Calculated properties

formula, case, method, isotropic part of the nitrogen-14 hyperfine tensor [MHz], dipolar hyperfine coupling T of ¹⁴N (A∥ = A_iso + 2T) [MHz], CQ(¹⁴N) [MHz], asymmetry of the EFG tensor, atomic spin population (Voronoi partitioning) [electrons], atomic s spin population ρs (PAW sphere) [electrons]
aluminium nitride, "substitutional calcium impurity at the aluminum site paired with a substitutional boron impurity at the aluminum site, charge 0, spin 1/2, about Cs symmetry, nucleus: N with 1 B at 1.44 Å, 2 Al at 1.89 Å and 1 Ca at 2.25 Å, 3.36 Å from the atom with the most spin", HSE, 1.27, 1.34, 0.99, 0.26, 0.023, 0.001